Computed values

r2SCAN + T-matrix and Boltzmann transport gives Si replacing Zn in zincblende zinc selenide [F-43m] (net charge +2 per defect, number density 1 x 10^20/cm^3, scattering by free charge carriers excluded) (remark: this method missed its lab check on dopants that give free carriers; the defect's scattering is probably a little low) a lattice thermal conductivity suppression (1 − κL/κL,0) at 300 K of 25 % and a defect-induced thermal resistivity at 300 K of 19 m K/kW.
r2SCAN + T-matrix and Boltzmann transport gives interstitial As in wurtzite BeO [P63mc] (charge +3, no free-carrier scattering, 1e20 defects/cm³, averaged over directions) (remark: this method missed its lab check on dopants that give free carriers; the defect's scattering is probably a little low) a lattice thermal conductivity suppression (1 − κL/κL,0) at 300 K of 74 % and a defect-induced thermal resistivity at 300 K of 8.2 m K/kW.
r2SCAN + T-matrix and Boltzmann transport gives Cl at an interstitial site in zincblende gallium arsenide (net charge +1 per defect, number density 1 x 10^20/cm^3, scattering by free charge carriers excluded) (remark: this method missed its lab check on dopants that give free carriers; the defect's scattering is probably a little low; rough, as an atom is too loosely held to be harmonic) a lattice thermal conductivity suppression (1 − κL/κL,0) at 300 K of 47 % and a defect-induced thermal resistivity at 300 K of 21 m K/kW.
HSE06 (partly with r2SCAN force constants) + T-matrix and Boltzmann transport gives Y replacing In in hexagonal indium nitride (charge state 0, defect concentration 1×10²⁰ cm⁻³, orientational average) (remark: the same calculation in r2SCAN missed its lab check) a lattice thermal conductivity suppression (1 − κL/κL,0) at 300 K of 27 % and a defect-induced thermal resistivity at 300 K of 2.8 m K/kW.
PBEsol (partly with r2SCAN force constants) + T-matrix and Boltzmann transport predicts that substitutional Sr in diamond cubic silicon [Fd-3m] (defect charge +1, spin moment 1 μB, off-site Sr configuration, n_def = 1×10²⁰ cm⁻³, scattering by free carriers excluded) (remark: the same calculation in r2SCAN missed its lab check on dopants that give free carriers; leaves out scattering by the defect's spin or reorientation; rough, as its spin state depends on the k-points; rough, as an atom is too loosely held to be harmonic; rough, as it relaxed to another structure than r2SCAN's; that move may be an artifact of one k-point; sensitive to a small gap between the defect's levels) has a lattice thermal conductivity suppression (1 − κL/κL,0) at 300 K of 79 % and a defect-induced thermal resistivity at 300 K of 29 m K/kW.
PBEsol (partly with r2SCAN force constants) + T-matrix and Boltzmann transport predicts that H on P's site in zinc-blende BP [F-43m] (charge -1, 1 unpaired electron, H relaxed off the site, no free-carrier scattering, 1e20 defects/cm³) (remark: the same calculation in r2SCAN missed its lab check on dopants that give free carriers; leaves out scattering by the defect's spin or reorientation; from a small supercell, whose images affect the defect strongly) has a lattice thermal conductivity suppression (1 − κL/κL,0) at 300 K of 76 % and a defect-induced thermal resistivity at 300 K of 6.2 m K/kW.
PBEsol (partly with r2SCAN force constants) + T-matrix and Boltzmann transport predicts that Re replacing Si in 3C-silicon carbide (1 × 10^20 defects per cm^3, each with charge +1 and 2 unpaired electrons, no phonon scattering by free carriers) (remark: the same calculation in r2SCAN missed its lab check on dopants that give free carriers; the defect's scattering is probably a little low; leaves out scattering by the defect's spin or reorientation) has a lattice thermal conductivity suppression (1 − κL/κL,0) at 300 K of 67 % and a defect-induced thermal resistivity at 300 K of 4.3 m K/kW.